Computed values

When a (111)-oriented surface of Ra2YBiO6 (Fm-3m, No. 225) is calculated with r2SCAN, the surface formation energy is 1.65 J m⁻².
When ordered ScTa0.1Nb0.9O4 (P2, No. 3) is calculated with r2SCAN, the magnetic moment per atom is 0.00 μB/atom.
We ran HSE06 on Cs2CaH4 (I4/mmm, No. 139) and found that its computed smallest direct band-gap energy Eg,dir is 4.10 eV, its D_calc is 3.12 g/cm^3 and its signed distance to the hull of all other phases (positive above) is -5 meV per atom.
We ran r2SCAN, from the optical spectrum on ordered LiIn0.5Al0.5 (F-43m, No. 216) and found that its plasma frequency of the conduction electrons is 2.50 eV.
When HgCd2ZnSb4 (P21) is calculated with r2SCAN, the incompressibility is 45 GPa.
When HoCo3O6 (C2/m, No. 12) (temperature: 300) is calculated with Boltzmann equation in PET-OMat, on a structure that the potential relaxed and DFT didn't, the Tr(κL)/3 at 300 K (BTE, ML interatomic potential) is 19.11 W m⁻¹ K⁻¹, the κph at 300 K along the most thermally conductive direction, from the BTE using a machine learning potential (MLP) is 27.52 W m⁻¹ K⁻¹, the smallest eigenvalue of κ_lat (ML potential, phonon BTE, T = 300 K) is 8.07 W m⁻¹ K⁻¹, the lattice thermal conductivity anisotropy ratio κ_max/κ_min at 300 K (BTE, machine-learned potential) is 3.41, the mean phonon thermal conductivity κph at 300 K for isotopically pure material (Boltzmann transport, machine-learned force field) is 19.12 W m⁻¹ K⁻¹ and the mean relative phonon linewidth at 300 K (BTE, machine-learning potential) is 0.80 %.
When LiMoO2 (I41/amd) is calculated with r2SCAN+U, the maximum local moment m_max is 1.66 μB, the μ_0M_s is 0.00 T and the energy advantage of parallel spin alignment over the best alternative arrangement is -235 meV per magnetic atom.
In experiments on Al2SiO5 (P-1), the band gap is 9.4 eV (kyanite, 300 K, normal-incidence specular reflectance). When kyanite (Al2SiO5) (P-1, No. 2) is calculated with HSE06, the computed smallest direct band-gap energy Eg,dir is 7.82 eV.
We ran r2SCAN on BePt2S3 (I-4m2, No. 119) (temperature: 300) and found that its phonon thermal conductivity κph in the direction where it is highest, from the Boltzmann equation with r2SCAN at 300 K is 65.53 W m⁻¹ K⁻¹, its average lattice thermal conductivity κL at 300 K without isotope scattering (Boltzmann transport equation, r2SCAN) is 53.40 W m⁻¹ K⁻¹, its τ_4ph⁻¹/τ_tot⁻¹ for heat-carrying modes (r2SCAN-BTE, T = 300 K) is 7.3 %, its mean free path above which phonons carry half of the heat at 300 K (Boltzmann transport, r²SCAN) is 183.1 nm, its r2SCAN phonon thermal conductivity in the a direction at 300 K from Boltzmann transport theory is 65.53 W m⁻¹ K⁻¹ and its lattice thermal cond. κ_latt ∥ b (T = 300 K, r2SCAN, Boltzmann eq.) is 65.53 W m⁻¹ K⁻¹.
When NaAgZnSiS4 (Pc, No. 7) is calculated with HSE06, the computed smallest direct band-gap energy Eg,dir is 3.80 eV.
When Ca3Y2Te3Se2 (R3m) is calculated with r2SCAN, the magnetic moment per atom is 0.00 μB/atom.
We ran HSE06 with spin-orbit coupling where it matters, over all directions on ordered CdTe0.75S0.25 (R3m, No. 160) (carriers: both) and found that its me* is 0.13 m_0.
Measurements on GeS2 (amorphous) find a bulk modulus of 13.5 GPa. When beta-germanium(IV) sulfide (P2_1/c, No. 14) is calculated with r2SCAN+rVV10, the incompressibility is 15 GPa.
We ran Boltzmann equation in r2SCAN on CuAl3Sb2Te2 (P-4m2) and found that its r2SCAN BTE coherent share of κ_lat at 300 K is 1.16 %, its ratio of κL in the most conductive direction to that in the least conductive at 300 K (Boltzmann transport, r²SCAN) is 1.86, its lattice thermal conductivity along the least conductive direction at 300 K (BTE, r2SCAN) is 8.64 W m⁻¹ K⁻¹, its mean relative phonon linewidth at 300 K (BTE, r2SCAN) is 0.68 % and its mean phonon thermal conductivity at 300 K calculated with the r2SCAN functional is 13.6 W m⁻¹ K⁻¹.
We ran r2SCAN with independent particles and HSE06's gap, at long wavelengths on SrHg3Ti4O12 (R-3, No. 148) (gap: HSE06, wavelength: 450, thickness: 500) and found that its long-wavelength refractive index (IPA) is 2.42 and its long-wavelength birefringence in the independent-particle approximation is 0.016.
When a (111)-oriented surface of ordered ScGa0.5Al2.5 (P4/mmm, No. 123) is calculated with r2SCAN+rVV10, the workfunction is 4.07 eV.